formula & space group & case & method & remark & result \\
\hline
rhombohedral platinum nickel silicide (PtNi$_{2}$Si$_{4}$) & R$\bar{3}$m, rhombohedral & - & PBEsol & without LO-TO splitting & maximum zone-center phonon frequency (no LO-TO splitting) 384 1/cm \\
Sr2Au2Al & C2/m & neutral Al vacancy, 30-atom cell, from the pure elements & SevenNet-0 (machine-learned potential) & - & formation energy E$_{f}$ 0.72 eV \\
cubic intermetallic Rh$_{3}$Ga & Pm$\bar{3}$m, cubic & - & PBEsol & - & incompressibility 246 GPa \\
rhombohedral lanthanum zinc vanadium oxide (La$_{2}$ZnVO$_{6}$) & R$\bar{3}$, rhombohedral & (11$\bar{2}$0) surface plane, 8.4 Å thick film & r²SCAN+D3(BJ) & - & CBM depth below vacuum 3.33 eV \\